We ran PBEsol on Bi₂Zn₂Ba (space group P3̄m1) and found that its density of states within about 0.2 eV of the Fermi level is 0.088 states/eV per atom, its elastic constant C11 is 71.51 GPa, its elastic constant C12 is 23.97 GPa, its elastic constant C13 is 27.03 GPa, its elastic constant C33 is 61.50 GPa and its elastic constant C44 is -10.07 GPa.
When ZnFeTa₄ (space group P4/mmm) is calculated with PBEsol, the density of states within about 0.2 eV of the Fermi level is 0.945 states/eV per atom.
When rock-salt GaTe (space group Fm3̄m) is calculated with LDA, the density of states within about 0.2 eV of the Fermi level is 0.375 states/eV per atom and the mean Fermi velocity is 12.09 10⁵ m/s.
We ran rMS-RPBEl on infinite-layer SrCuO2 (space group P4/mmm) and found that its density of states within about 0.2 eV of the Fermi level is 0.179 states/eV per atom and its mean Fermi velocity is 6.852 10⁵ m/s.
We ran PBEsol on HgAsP (space group R3m) and found that its density of states within about 0.2 eV of the Fermi level is 0.062 states/eV per atom.
We ran AM05 on Al₃Co₃TiTa (space group Pmm2) and found that its density of states within about 0.2 eV of the Fermi level is 0.770 states/eV per atom.
When AgCo₃Ca₂ (space group R3̄m) is calculated with vdW-DF-C09, the density of states within about 0.2 eV of the Fermi level is 0.806 states/eV per atom, the spin polarisation near the Fermi level is -47.63 % and the largest spin moment on one atom is 1.265 μB.
We ran r2SCAN on Ti₄C₃Sn (space group R3̄m) (at the lattice parameters of Ti₄C₃Bi) and found that its density of states within about 0.2 eV of the Fermi level is 0.421 states/eV per atom.